Computed values

- one Sr atom on free-standing monolayer 1H-MoSe2 with O in place of one Se of the upper face, at the transition state for passing through: r2SCAN+rVV10 d_min(Sr–Se) 2.68 angstrom, deformation energy of the sheet 6.35 eV